DFT results

rhombohedral Mo$_{3}$Co$_{3}$Al$_{2}$ (R32) (under 12 GPa pressure) was studied in EAM (force field) (remark: without LO-TO splitting), where its maximum zone-center phonon frequency (no LO-TO splitting) equals 353 cm-1.
Within PET-OMAD-S (machine-learned potential), Nb5WSn2 (P-4m2) is found to have an elastic stiffness constant C$_{44}$ of 50.12 GPa, a VRH Poisson's ratio of 0.338, a speed of sound (longitudinal, polycrystalline) of 4.939 km s⁻¹, a transverse acoustic velocity v$_{T}$ in polycrystalline form of 2.446 km s⁻¹ and a θ$_{D}$ from elastic constants of 312.7 K.
hexagonal MoVS$_{2}$Se$_{2}$ (P-6m2) was studied in PET-OMat-S (machine-learned potential) (remark: doubtful: it includes the strain energy of another functional's geometry), where its ΔH$_{f}$ equals -0.8 eV atom⁻¹.
Within SCAN+rVV10, tetragonal Hg$_{2}$STe (P-4m2) is found to have a calculated electronic band gap of 0.0 eV.